PrFe2B2 [I4/mmm], U: 5, valence: 3 / r²SCAN+U, with Pr³⁺ and U = 5 eV / position of the highest filled 4f level by r2SCAN+U: -4.0 eV / position of the lowest empty 4f level by r2SCAN+U: 2.0 eV